At the r2SCAN on HSE06 geometries level, a H interstitial defect complexed with B replacing Mg (Hᵢ–B_Mg) in MgO (charge +1, spin 1/2, about Cs symmetry, nucleus: Mg with 6 O at 2.03 to 2.12 Å and 1 B at 2.52 Å, 2.52 Å from the atom with the most spin, mean of 2 alike) (remark: this charge is never the stable one) shows an e²qQ/h for ²⁵Mg of -0.76 MHz and a Voronoi spin population of the atom of 0.003 electrons.